{"formula": "NiIrMo₂Si₂", "sg": "F-43m, no. 216", "case": "at 2 GPa", "xc": "GGA-PBEsol", "calculated bandgap energy [eV]": 0.0}
{"formula": "TaPtS3Se", "sg": "P3m1", "xc": "vdW-DF3-opt2", "calculated bandgap energy [eV]": 0.0}
{"formula": "HgCl₂", "sg": "P-3m1, no. 164", "xc": "evGW0@r2SCAN", "calculated bandgap energy [eV]": 4.0, "experimental value": "HgCl2 (Pnma): band gap 4.4 eV"}
{"formula": "wolframite-type NbInO₄", "xc": "GW (G0W0 from HSE06)", "calculated bandgap energy [eV]": 5.2}
{"formula": "AlW₆Nb", "sg": "P4/mmm, no. 123", "xc": "HSE06 hybrid DFT", "calculated bandgap energy [eV]": 0.0}
{"formula": "MgC2", "sg": "C2/m", "xc": "DD-PBE0", "calculated bandgap energy [eV]": 4.1}
{"formula": "Cd₅S₂Se₂Te", "sg": "P1, no. 1", "xc": "HSE06 hybrid DFT", "calculated bandgap energy [eV]": 0.4}
{"formula": "C3H6N10O3", "sg": "P1", "xc": "optB88-vdW", "calculated bandgap energy [eV]": 1.3}
{"formula": "La4PtZn2Pd", "sg": "Pmm2", "xc": "HSE06 hybrid DFT", "calculated bandgap energy [eV]": 0.0}
{"formula": "LaSnO2Br", "sg": "I4mm", "xc": "r2SCAN meta-GGA", "calculated bandgap energy [eV]": 2.9}
{"formula": "CsAsF₄", "sg": "C2, no. 5", "xc": "HSE06 hybrid DFT", "calculated bandgap energy [eV]": 6.2}
{"formula": "gamma-MnS", "case": "at 1.5 GPa", "xc": "GGA-PBEsol", "remark": "not the ground state", "calculated bandgap energy [eV]": 0.0}